First-principles data

1. LiV(PO4)F [P-1], at 300 K: r2SCAN+U 50% quantile of the κ_L-weighted phonon frequency distribution 77 1/cm, 90% quantile of the κ_L-weighted phonon frequency distribution 275 1/cm
2. MgZnSe2 [I-42d], at 300 K: r2SCAN+rVV10 50% quantile of the κ_L-weighted phonon frequency distribution 39 1/cm, 90% quantile of the κ_L-weighted phonon frequency distribution 89 1/cm
3. clinopyroxene SrMnGe2O6, 300 K: r2SCAN+U 50% quantile of the κ_L-weighted phonon frequency distribution 55 1/cm, 90% quantile of the κ_L-weighted phonon frequency distribution 187 1/cm
4. Ag6TaVS8 [P-4m2], 300 K: r2SCAN+rVV10 50% quantile of the κ_L-weighted phonon frequency distribution 21 1/cm, 90% quantile of the κ_L-weighted phonon frequency distribution 43 1/cm
5. Rb4CuSi2O7 [P-1], 300 K: DFT (r2SCAN) 50% quantile of the κ_L-weighted phonon frequency distribution 47 1/cm, 90% quantile of the κ_L-weighted phonon frequency distribution 454 1/cm
6. CrAsTe [Pca21], 300 K: DFT (r2SCAN) 50% quantile of the κ_L-weighted phonon frequency distribution 60 1/cm, 90% quantile of the κ_L-weighted phonon frequency distribution 89 1/cm
7. monazite-type LaAsO4 [P21/c], at 300 K: DFT (r2SCAN) 50% quantile of the κ_L-weighted phonon frequency distribution 58 1/cm, 90% quantile of the κ_L-weighted phonon frequency distribution 241 1/cm
8. BeS [P63mc], at 600 K: DFT (r2SCAN) 50% quantile of the κ_L-weighted phonon frequency distribution 148 1/cm, 90% quantile of the κ_L-weighted phonon frequency distribution 266 1/cm
9. K2NaAlF6 (dipotassium sodium hexafluoroaluminate) [Fm-3m], 300 K: DFT (r2SCAN) 50% quantile of the κ_L-weighted phonon frequency distribution 62 1/cm, 90% quantile of the κ_L-weighted phonon frequency distribution 217 1/cm
10. MgS (magnesium sulphide) [P63mc], 600 K: DFT (r2SCAN) 50% quantile of the κ_L-weighted phonon frequency distribution 95 1/cm, 90% quantile of the κ_L-weighted phonon frequency distribution 190 1/cm
11. La4N2S3 [C2/m], 300 K: r2SCAN+rVV10 50% quantile of the κ_L-weighted phonon frequency distribution 54 1/cm, 90% quantile of the κ_L-weighted phonon frequency distribution 111 1/cm
12. YGaTeO6 [P-31c], 600 K: DFT (r2SCAN) 50% quantile of the κ_L-weighted phonon frequency distribution 72 1/cm, 90% quantile of the κ_L-weighted phonon frequency distribution 197 1/cm